Computed values

Cu4SnSb (space group F-43m), neutral Sn vacancy, 24-atom cell by r2SCAN => average nearest-neighbor outward relaxation at the defect site -0.102 Å, maximum change in position of a host atom 0.492 Å
tetragonal RhPdIn₂ intermetallic (space group P4/mmm, #123), neutral Pd-on-Rh antisite defect, supercell size: 32 atoms by r2SCAN => average nearest-neighbor outward relaxation at the defect site 0.021 Å, maximum change in position of a host atom 0.022 Å
SnGe7SeTe7 (space group P1), neutral Se-on-Ge antisite (site 7 of 7), 32-atom cell by PBEsol => average nearest-neighbor outward relaxation at the defect site 0.063 Å, maximum change in position of a host atom 0.208 Å
Sr3Sb2S4Te2 (space group R-3m), neutral S vacancy (next to 3 Sb and 3 Sr), 33-atom cell by r2SCAN+D3(BJ) => average nearest-neighbor outward relaxation at the defect site -0.103 Å, maximum change in position of a host atom 0.231 Å
tetragonal cobalt selenide Co₉Se₈ (space group I4/mmm, #139), neutral vacant Co site (7-fold site), supercell size: 34 atoms by PBEsol => average nearest-neighbor outward relaxation at the defect site -0.014 Å, maximum change in position of a host atom 0.057 Å
TiMnFePt (space group F-43m), neutral Mn vacancy, 32-atom cell by PBEsol => average nearest-neighbor outward relaxation at the defect site -0.015 Å, maximum change in position of a host atom 0.039 Å
Ga2SSe2 (space group Imm2), neutral Se vacancy, 45-atom cell by HSE06 => average nearest-neighbor outward relaxation at the defect site -0.121 Å, maximum change in position of a host atom 0.723 Å
tetragonal Hf₂Pd₉Bi intermetallic (space group P4/mmm, #123), neutral Hf-on-Pd antisite defect (site 2 of 4), supercell size: 24 atoms by r2SCAN => average nearest-neighbor outward relaxation at the defect site 0.051 Å, maximum change in position of a host atom 0.190 Å